First-principles data

Calculations on regular Si-O bond near the a-HfO2/a-SiO2 interface (1.3 Å into the amorphous SiO2 from interface 1, total charge 0, reaction: among the atoms of Si-O + NH3, a step that breaks Hf-O, Hf-O, Si-O, Si-N and N-H and forms Si-N and O-H) with HSE06 (remark: one path at one site in one model; a more direct path may be much lower; may include a change elsewhere in the stack; not checked against measurements) yield an apparent reaction barrier measured from the isolated neutral site and gaseous NH3 of 1.90 eV.